Crystal & Symmetry & System & Functional & Remark & Result \\
\hline
amorphous SiO2 with 4.1 OH per nm² & - & C atom (in C11H24N3Zr; bonded to 3 H and N; C-N 1.47 Å; one of 4 alike) of reacted ZrCp(NMe2)3 (turned into C11H24N3Zr (with H from the slab, on O)), coverage 0.69 per nm² & r²SCAN ΔSCF on r²SCAN+rVV10 geometries & not checked against measurements; one small patch, and a learned potential made the glass; the surface is metastable, as it has a lower form; other products may be lower & carbon 1s binding energy minus that of carbon bonded to 3 hydrogen atoms and one nitrogen atom in gaseous ZrCp(NMe2)3 -0.04 eV; initial-state part of the C 1s shift (relative to C bonded to 3 H and N in gaseous ZrCp(NMe2)3) 0.62 eV \\
clean (10$\bar{1}$0) surface of GaN & - & surface Ga atom (bonded to 3 N, and to O of the adsorbate; level with the adsorbate-free surface's top heavy atom; Ga-N 1.85 to 1.98 Å, Ga-adsorbate O 1.89 Å) beside reacted hexafluoroacetylacetone (enol) (split into C5HF6O2 (on Ga and N) and H (on N)), adsorbed at an areal density of 1.01/nm² & HSE06 ΔSCF on r²SCAN+rVV10 geometries & its lab check passed, but had no case like this; its calibration, in a metal, may not carry over; other products may be lower & binding energy E$_{b}$ of the gallium 2p3/2 level with respect to the vacuum level of the surface without adsorbates (calibrated to one measured line) 1121.57 eV \\
amorphous 1:1:2 indium-gallium-zinc oxide & - & O atom (bonded to 3 Zn; to 1 In and 3 Zn without the defect; 3.46 Å from the defect) at an O vacancy (charge +2; the missing O was bonded to 1 Ga and 3 Zn; nearest metals Zn at 2.2 Å, Zn at 2.3 Å, Zn at 2.3 Å, Ga at 2.7 Å and Zn at 3.2 Å) & DFT (r2SCAN) & such values missed their lab check; a learned potential made the glass & ¹⁷O QCC (C_Q) 1.93 MHz; asymmetry η$_{Q}$ of the quadrupole coupling tensor 0.26 \\
Ge-doped BAs (F-43m, 3.12% of As sites substituted, 1.1×10²¹ cm⁻³) & - & neutral dopants in a periodic supercell, lattice constants fixed at the undoped r2SCAN values, -43m site symmetry & DFT (r2SCAN) & not checked against measurements & interatomic distance from Ge averaged over its first nearest neighbors (1NN) 2.077 angstrom; displacement of the Ge atom from its ideal lattice site 0.00 angstrom; mean undoped-host bond length at the substitution site 2.072 angstrom \\
Si(110):H (1 H per topmost Si) & - & ordered monolayer of the alkene C10H20 (Si-H* + R-CH=CH2 → Si-CH2CH2R*, R = octyl) & optB88-vdW on rev-vdW-DF2 geometries & not checked against measurements; a small difference, which magnifies errors & incremental reaction energy per added molecule (3.19 → 4.79 nm⁻², negative if exothermic) -2.2 eV \\
otherwise bare Ge(001)-(2×1) & - & reaction NH2* → NH* + H* (decomposition of an adsorbed fragment; the group's H moves to a surface Ge atom that is three or more bonds from its site, and its N atom bonds to a surface Ge atom that is bonded to its site) at the two atoms of one dimer (Ge-NH2 and Ge-H), periodic surface cell, 2.56 nm² & RPBE//r²SCAN+rVV10 & r2SCAN+rVV10 missed its lab check on barriers & energy barrier 1.97 eV; backward barrier from an intermediate 1.23 eV \\
La/Ta co-substituted Pca2₁ ZrO$_{2}$ (La on 6.25% of cation sites, Ta on 6.25% of cation sites) & - & Zr$_{28}$La$_{2}$Ta$_{2}$O$_{64}$ SQS (one configuration), (001) film strained biaxially by 0%, collective polarization reversal, anions crossing the cation planes, Pbcm-mediated & HSE06 on r²SCAN+rVV10 geometries & not checked against measurements & polarization reversal barrier 157.4 meV per formula unit \\
titanium monosilicide (TiSi) & Pnma, No. 62 & Rh$_{i}$ diffusion, lattice constants b < c < a & DFT (r2SCAN) & - & Bader atomic charge of rhodium in the transition-state configuration -1.55 e; transition-state rhodium magnetic moment 0 μ_B; transition-state relaxation volume 23.6 Å^3; shortest Rh–Ti separation in the transition-state geometry 2.15 angstrom; shortest Rh–Si separation in the transition-state geometry 2.24 angstrom \\
ZnS & P63mc & wurtzite structure, in tension along [0001], other stresses relaxed & DFT-PBEsol & the same calculation in r2SCAN missed its lab check & ideal tensile strength (ITS, first local maximum in true stress) 13.4 GPa \\
clean (0001) surface of ruthenium & - & surface Ru atom (bonded to 9 Ru, and to 2 C of the adsorbate; 0.1 Å above the adsorbate-free surface's top heavy atom; one of 2 alike) beside intact adsorbed ZrCp(NMe2)3, adsorbed at an areal density of 0.99/nm² & PBEsol ΔSCF on r²SCAN+rVV10 geometries & its lab check passed, but had no case like this; partly dissociated, with a bond stretched by over 18% & Ru 3d5/2 BE (vs. E$_{F}$, one-point calibration to experiment) 279.73 eV; XPS chemical shift of Ru 3d5/2 from the substrate component -0.27 eV \\
short-circuited TiN(111)/ZnO(0001)/TiN(111) capacitor with a wurtzite film and N-terminated electrodes & - & 8 cation planes thick, rock-salt TiN strained to fit the film, single domain, at the interface that the polarization points away from & r²SCAN+rVV10 & not checked against measurements; an electrode reconstructed; an interface reacted; the film reconstructed here & film–electrode spacing, measured from the outermost cations to the first electrode plane 2.96 angstrom; interface-plane rumpling on the electrode side 0.38 angstrom; electrode Bader charge (half nearest the interface) 2.30 e/nm²; Bader atomic charge averaged over the film's outermost O atoms -1.18 e; maximum O–cation rumpling at the film's termination (positive for O outward) 1.28 angstrom \\
(CH$_{3}$)$_{3}$CNH$_{2}$(ads) → CH$_{3}$C(CH$_{2}$)(CH$_{3}$)NH$_{2}$(ads) + H(ads) on Ir(111) with 1.9 nm⁻² of preadsorbed hexafluoroacetylacetonate & - & 1.61 nm² cell, hfac: hexafluoroacetylacetonate & harmonic transition-state theory on RPBE//rev-vdW-DF2 & may be too fast, as any rise to the separated fragments isn't counted; the reactant is unbound in this method, so this means little & log10 k$_{fwd}$ (s⁻¹) at 200 °C 4.7; log10 k$_{fwd}$ (s⁻¹) at 300 °C 6.0; log10 k$_{fwd}$ (s⁻¹) at 400 °C 7.0 \\
beta-trisilicon tetranitride & - & C–Si complex (CN–SiN), charge +1, spin 1/2, on the N site with 3 Si at a mean 1.73 Å and the N site with 3 Si at a mean 1.73 Å, about C1 symmetry, nucleus: Si with 1 C at 1.88 Å and 3 Si at 2.21 to 2.32 Å, part of the defect and with the most spin & hybrid DFT (HSE06) & this charge is never the stable one & atomic spin population (Voronoi partitioning) 0.321 electrons; local s-channel spin population (PAW-sphere projection) 0.001 electrons; p-projected spin magnetization within the atom's PAW sphere 0.161 electrons; integrated d spin density inside the atomic PAW sphere 0.013 electrons \\
monoclinic zirconium(IV) oxide & - & Ge–Sr complex (GeZr–SrZr), charge -1, spin 1/2, about C1 symmetry, nucleus: Sr with 7 O at 2.29 to 2.57 Å, part of the defect, 4.45 Å from the atom with the most spin & r²SCAN on HSE06 geometries & this charge is never the stable one & atomic spin population (Voronoi partitioning) 0.008 electrons \\
monoclinic (P21/c) ZrO$_{2}$ with V on 3.12% of cation sites and N on 1.56% of anion sites & - & fully relaxed Zr$_{31}$VO$_{63}$N supercell, one special quasi-random structure & hybrid DFT (HSE06) & not checked against measurements & calculated energy gap (counting any defect levels) 4.03 eV \\
W2C & P-31m & Be migration by the vacancy mechanism, on W's site, paired with a vacancy of W, rich limits set by the pure elements or spontaneous vacancies, ignoring other compounds & PBEsol on r²SCAN geometries & the same calculation in r2SCAN missed its lab check; diffusion in real samples may be far faster & activation energy of diffusion with equilibrium vacancies, W-rich 4.27 eV; activation energy of diffusion with equilibrium vacancies, C-rich 4.16 eV \\
amorphous indium gallium oxide with an atomic In:Ga ratio of 1:1 & - & O atom (bonded to 1 In and 2 Ga at 1.84 to 2.15 Å), quenched structure 7, no defects & r²SCAN with semicore states & such values missed their lab check; a learned potential made the glass & ¹⁷O QCC (C_Q) 5.25 MHz \\
non-crystalline Al$_{3}$O$_{3}$N & - & reaction Al-O + HCl → Al-Cl + H-O of one molecule with one Al-O bond, cleavage of one typical 1.83 Å bond between the attacked Al (bonded to 4 O, 1 N) and O (bonded to 3 Al, at 114° and 129° to the cleaved bond) & r²SCAN on r²SCAN+rVV10 geometries & the same calculation in r2SCAN+rVV10 missed its lab check on reaction energies; a learned potential made the glass; other bonds change too; the search is unsure in glasses with a metal; the molecule falls apart with no barrier; the attacked bond doesn't fully break & E(product) − E(empty glass) − E(free molecule) 3.25 eV \\
a regular Si atom (as a self-trapping site) near the interface of La-doped HfO2/SiO2 on Si(001) & - & 1.6 Å into the amorphous SiO2 from interface 2, the first interface of SiO2 with HfO2, at a site bonded to 4 O & hybrid DFT (HSE06) & one site in one model & net spin magnetic moment in charge state 0 0.00 μ_B \\
NiAl & Pm-3m & Ru-O pair (Ru on Ni's site and O off-centre on a vacant Ni site), CsCl type structure, 108-site supercell, 3.25 Å apart, on lattice sites 2.86 Å apart, sharing 2 host neighbours, O beside 4 Al and 1 Ni & DFT (r2SCAN) & not checked against measurements; may include binding to the vacancy beside O & binding energy (positive for attraction) -0.062 eV \\
zircon-type hafnium(IV) silicate & - & Hf-site Mn (MnHf), μ$_{tot}$(q = -1) = 4 μB, μ$_{tot}$(q = -2) = 5 μB & HSE06 + one-dimensional multiphonon theory & other routes probably dominate; depends on where the coupling is taken; such values missed their lab check badly, and real capture can be far faster & direct multiphonon hole capture cross-section at 300 K, charge state -2 7.6e-23 cm²; direct multiphonon hole capture cross-section at 150 K, charge state -2 2.8e-23 cm²; direct multiphonon hole capture cross-section at 450 K, charge state -2 3.5e-22 cm²; direct multiphonon hole capture coefficient at 300 K for the defect in charge state -2 4.7e-16 cm³/s; thermal activation energy of σ$_{p}$ near 300 K, hole capture by the defect in charge state -2 0.07 eV \\
excess chlorine atom in a-TiN & - & avg. over cells, w/o ZPE & DFT (r2SCAN) & not checked against measurements; the glass itself settled at a site, which makes this unsure; a most stable site has a host atom moved to another place, and a lower one may have been missed; a site's energy may be too low, if the glass itself settled; a learned potential made the glass & solution energy per atom at the most stable site relative to Cl$_{2}$ gas -1.92 eV \\
bare α-Al$_{2}$O$_{3}$ (0001) substrate & - & C atom (bonded to 3 H and C) of intact adsorbed HNEtMe, adsorbed at an areal density of 0.73/nm² & r²SCAN ΔSCF on r²SCAN+rVV10 geometries & not checked against measurements & core-level C 1s binding-energy shift (relative to C bonded to 3 H and C in gaseous HNEtMe) -0.25 eV; initial-state part of the C 1s shift (relative to C bonded to 3 H and C in gaseous HNEtMe) 0.66 eV; final-state (screening) part of the C 1s shift (relative to C bonded to 3 H and C in gaseous HNEtMe) -0.91 eV \\
Ca adatom on free-standing monolayer 2H-WS$_{2}$ & - & - & r²SCAN+rVV10 + spin-orbit coupling & a shallow level, mostly set by the cell's size; depends on the cell's size; such values missed their lab check & trap level E$_{t}$ − E$_{v}$ (+/0) 1.24 eV; trap depth E$_{c}$ − E$_{t}$ (+/0) 0.47 eV; defect level ε(+1/0) with respect to the vacuum level -4.48 eV \\
surface reaction SiH(CH$_{3}$)$_{3}$_ads → Si(CH$_{3}$)$_{3}$_ads + H_ads on Mo(110) with 10.7 × 10¹⁴ cm⁻² of preadsorbed F & - & cell cross-section 1.12 nm^2 & optB88-vdW//rev-vdW-DF2 & the same calculation in rev-vdW-DF2 missed its lab check on clean surfaces' barriers; the layer has a lower arrangement that the search missed; the layer rearranges into a higher form than its reference, and a lower one may exist; any barrier to entering the layer is left out & transition-state level on the energy profile, with the gas-phase reactant as zero -0.98 eV \\
amorphous 2:1:3 indium-gallium-zinc oxide & - & O atom (bonded to 1 In, 1 Ga and 2 Zn; 3.02 Å from the defect) at an O vacancy holding one H (charge -1; as H on metal; the missing O was bonded to 1 In and 3 Zn; nearest metals Zn at 2.0 Å, Zn at 2.2 Å, In at 2.2 Å, Zn at 2.4 Å and Zn at 3.2 Å) & DFT (r2SCAN) & such values missed their lab check; a learned potential made the glass; it may ionize in a larger cell; metals trap two of the electrons, and in HSE06 such forms are almost never as stable as charge +1; the sign means little, as η is near 1 & ¹⁷O QCC (C_Q) -1.98 MHz; asymmetry η$_{Q}$ of the quadrupole coupling tensor 0.94 \\
gaseous Ru(dmae) & - & name: (2-dimethylaminoethoxo)ruthenium & CCSD(T)//ωB97X-D3(BJ) & not checked against measurements; a ground state's spin is unsure; spin-contaminated & vertical ionization energy 5.76 eV; adiabatic ionization energy (AIE) 5.71 eV; adiabatic electron affinity EA_ad 0.58 eV \\
bixbyite diindium trioxide & - & In-site Au (AuIn), 6-coordinate In site, mean In–O bond length 2.18 Å, spin-only moments 1 μB (charge +1) and 0 μB (charge 0), charge 0 in a higher-lying local minimum & hybrid DFT (HSE06) & one charge is never the lowest (negative U); such energies were too low in their lab check & vertical excitation energy from the defect level to the CBM, initial charge state 0 2.09 eV \\
SiHCl$_{3}$ on CH$_{3}$-covered, Si-terminated TaSi$_{2}$(10$\bar{1}$2) (CH$_{3}$ coverage 7.9 nm⁻²) & - & cell cross-section 1.53 nm^2 & rev-vdW-DF2 & this method missed its lab check on clean surfaces; the surface itself rearranges; an adsorbed state may be short-lived; the layer has a lower arrangement that the search missed & ΔE$_{ads}$ relative to the clean surface (positive = weaker adsorption) 0.03 eV \\
NiSi & Pnma & interstitial Br, Br takes a site of Si and pushes that atom out, under 1 bar of Br2, if no compound forms & DFT (r2SCAN) & not checked against measurements; the small cell strains the interstitial, raising its energy & log10 of the bromine solubility (atoms per host atom) at 100 °C -79.3; log10 of the bromine solubility (atoms per host atom) at 400 °C -46.1; log10 of the bromine solubility (atoms per host atom) at 800 °C -30.6 \\
amorphous indium gallium oxide with an atomic In:Ga ratio of 3:1 & - & O atom (neighbours Ga at 1.93 Å (which has 4 O), In at 2.20 Å (5 O), In at 2.37 Å (5 O), In at 2.42 Å (6 O); 3.18 Å from the defect) at an O vacancy (charge 0; the missing O was bonded to 2 In and 2 Ga; nearest metals Ga at 1.7 Å, In at 2.3 Å, Ga at 2.4 Å, In at 2.5 Å and Ga at 3.5 Å), broadened by 1 eV, energy scale aligned to the experimental peak of ZnO & r²SCAN with half a core hole & such values missed their lab check; a learned potential made the glass; the structure isn't a minimum in HSE06; it may ionize in a larger cell & oxygen K-edge photoabsorption onset (defined by σ reaching 0.25 Mb) 531.68 eV; O K-edge XAS centroid (528–548 eV) 537.97 eV; photon energy of the 1st of 2 absorption maxima at the oxygen K edge 533.2 eV; O K-edge XAS peak position (peak 2 of 2) 538.8 eV \\
first transition state in the aqueous cleavage of the Si-O bond of SiF3-OTi(OH)3 (a cluster model of a silicate of Ti) by acid hydrolysis with H3O⁺ & - & 3 further explicit waters, etchant at 1 mol/L, associative path; at this point: Si-O forms & ωB97M-V/SMD//B3LYP-D4 & - & Si-O Wiberg bond order (bond to the leaving group) 0.79; IAO charge on the central Si atom 2.06 e; leaving-oxygen IAO charge -0.88 e; Wiberg index of the developing Si···O bond 0.22 \\